Computed values

The (100) surface of YNbN2 in Pnma (14.0 Å film) was studied in r²SCAN, where its surface energy equals 2.65 J/m2.

Within vdW-DF-cx, the (100) facet of intermetallic CoAgAl₂ in I4̄m2 (film thickness 11.0 Å) (remark: doubtful: it includes the strain energy of another functional's geometry) is found to have a surface energy of 1.85 J/m2.